Computed values

Co in Fm-3m, S migration by the interstitial mechanism, ferromagnetic, at the highest saddle for diffusion in three dimensions, S next to 4 Co by RPBE => minimum S-Co distance 1.96 Å, d(S–nearest ideal Co site) 1.35 Å, S jump distance 2.51 Å